Computed values

Task: estimate the r²SCAN+rVV10 result for Ca<sub>2</sub>Mn<sub>2</sub>VO<sub>8</sub> (C2) (remark: doubtful: it includes the strain energy of another functional's geometry).
Answer: energy of mixing from Ca2V3O8 and Ca2Mn3O8 in the C2/m structure -17.05 meV/atom